Simulation summary

PBEsol gives ZnTiN2 (zinc titanium nitride) (P3m1) (compare: structure) a GGA-PBEsol atomic volume of 10.42 A^3/atom and a PBEsol formation energy of -0.923 eV atom⁻¹. r2SCAN+U predicts that Fe5(OH)2F8 (Cm) (remark: the magnetic order is undecided) has a total magnetic moment per atom of 0.00 μB per atom. PBE predicts that V5Mo3CrSn (Cm) has a shear modulus of 73 GPa and a Young's modulus of 195 GPa. r²SCAN gives LiTaN2 (Fd-3m) a shear modulus of 124.7 GPa and a Young's modulus of 303 GPa.